Task: estimate the ωB97M-V//ωB97X-D3(BJ) result for gaseous SbCl3(NH3) (name: amminetrichloroantimony).
Answer: proportion of Sb 5p character in the extra electron's orbital at the fragmented anion geometry 77 %, proportion of Cl 3p character in the extra electron's orbital at the fragmented anion geometry 21 % and excess-electron orbital RMS radius, dissociated anion 2.0 Å